Computed values

formula, space group, functional, remark, result
intermetallic V9Ir, C2/m, vdW-DF2, doubtful: it includes the strain energy of another functional's geometry, formation energy per atom -0.14 eV atom⁻¹
CoAsS, Pmn21, DFT (LDA), -, density of electronic states g(E) within roughly 0.4 eV on either side of the Fermi level 0.175 states/eV per atom
Ge2O3, R-3, r2SCANh, -, strong-absorption onset (α = 10 μm⁻¹) 4.585 eV; optical reflectivity at a wavelength of 589 nm 11.69 %; index of refraction at 589 nm 2.039; 589 nm extinction coefficient 0.000; index of refraction at 193 nm 1.976; 193 nm extinction coefficient 0.737
Ru2Ag3AuO10 (ruthenium silver gold oxide), Pmm2, vdW-DF-cx, doubtful: it includes the strain energy of another functional's geometry, ΔH_mix relative to RuAg2O5 (I4mm) and RuAu2O5 (I4mm) -17.48 meV/atom